crystal & case & functional & remark & avg. Bader charge (bonded Ge neighbors, pre-kick) [e] \\
\hline
surface obtained by adding 4.7 HF units per nm² to clean Ge(100) with p(2×2) dimer buckling & recoil ejection of F from the surface, T = 0 K, cell area A = 1.28 nm², outward recoil ⊥ surface, outermost F bound to 1 surface Ge & DFT (r2SCAN) & Bader's method divides the host's own bonds unreliably & 1.25 \\